First-principles data

r2SCAN gives GaW4S8 (No. 216) a CIE L* of 67, a CIE a* of -3, a b* value of -4 and a C* value in CIELAB color space of 5. r2SCAN gives Ba2AgAu4Sn3 (No. 115) a CIE L* of 82, a CIE a* of -6, a b* value of 8 and a C* value in CIELAB color space of 10. r2SCAN gives HfTi4Al (Cmmm) a CIE L* of 80, a CIE a* of 0.00, a b* value of 3 and a C* value in CIELAB color space of 3. r2SCAN predicts that Ti2Nb2In (No. 12) has a CIE L* of 80, a CIE a* of 0.00, a b* value of 1 and a C* value in CIELAB color space of 1. r2SCAN predicts that La5InAl4 (No. 123) has a CIE L* of 81, a CIE a* of 1, a b* value of -8 and a C* value in CIELAB color space of 8. r2SCAN predicts that Hf2ReRh (No. 225) has a CIE L* of 78, a CIE a* of 2, a b* value of 10 and a C* value in CIELAB color space of 10. r2SCAN gives Y2ZnGa5 (I4mm) a CIE L* of 88, a CIE a* of -1, a b* value of 0.00 and a C* value in CIELAB color space of 1. r2SCAN gives Ca2Pd3Zn (No. 166) a CIE L* of 80, a CIE a* of 2, a b* value of 5 and a C* value in CIELAB color space of 5.